DFT results

cobalt nickel boride CoNiB2 (C2/m, No. 12), Cu_Ni center, 1 out of 6
functional: DFT-PBEsol
a-axis lattice constant: 7.238 angstrom
lattice parameter b: 2.878 angstrom
lattice parameter c: 5.963 angstrom
avg. dopant–NN distance (7 neighbors): 2.178 angstrom
change in average atomic volume: 0.729 %

ilmenite-type MgSnO3 (R-3), (0001) surface, 9.4 Å film
functional: PBE+D3(BJ)
E_vac − E_CBM: 3.0 eV